DFT results

r²SCAN run on TiNbSnC (space group P-3m1) finished: formation enthalpy = -0.64 eV per atom
r2SCAN+rVV10 run on SnTa2Te4 (space group P21/c) finished: formation enthalpy = -0.38 eV per atom
r²SCAN run on MgHfPdPt (space group F-43m, cubic) finished: formation enthalpy = -0.92 eV per atom
r2SCAN+rVV10 run on Cs2CmBr6 (space group P-3m1, trigonal) finished: formation enthalpy = -1.81 eV per atom
r²SCAN run on Ca5Ga5Sn (space group P-6m2, hexagonal) finished: formation enthalpy = -0.58 eV per atom
r²SCAN run on Ag4Ir6O19 (space group Imm2, orthorhombic) finished: formation enthalpy = -0.57 eV per atom
r²SCAN run on MgGa2S4 (space group I-4, tetragonal) finished: formation enthalpy = -1.08 eV per atom
r2SCAN+rVV10 run on RbPuSnS3 (space group P21/m, monoclinic) finished: formation enthalpy = -1.43 eV per atom
r²SCAN run on Sr2Ca2Pt3 (space group R-3m) finished: formation enthalpy = -0.84 eV per atom
r2SCAN+U run on Mn2O(PO4) (space group Pnma, orthorhombic) finished: formation enthalpy = -2.32 eV per atom
r²SCAN run on Ra2NdCu2NbO8 (space group P4/mmm, tetragonal) finished: formation enthalpy = -2.53 eV per atom
r²SCAN run on HfZrRh2Cu2In2 (space group P-4m2) finished: formation enthalpy = -0.51 eV per atom